Simulation summary

## BiSb3Se6 in P2_1/m
perturbation theory (r²SCAN) results
electronic permittivity, as AMSET was given it: 15.7

## Mg2In2Se5 in P-3m1
perturbation theory (r²SCAN) results
electronic permittivity, as AMSET was given it: 6.3

## Sc2SnTe4 in Pnma, temperature: 300, bands: hse06, carriers: holes, doping: 19
perturbation theory (r²SCAN) results
electronic permittivity, as AMSET was given it: 13.4

## Sr2GeO4 in P2_1/c
perturbation theory (r²SCAN) results
electronic permittivity, as AMSET was given it: 3.2

## orthorhombic SrH2
perturbation theory (r²SCAN) results
electronic permittivity, as AMSET was given it: 3.8

## chalcopyrite LiInSe2 in I-42d
perturbation theory (r²SCAN) results
electronic permittivity, as AMSET was given it: 5.3

## InSe2 in C2/m
perturbation theory (r²SCAN) results
electronic permittivity, as AMSET was given it: 9.3

## MgZnTeSe in P3m1, temperature: 900, bands: hse06, carriers: electrons, doping: 19
perturbation theory (r²SCAN) results
electronic permittivity, as AMSET was given it: 5.8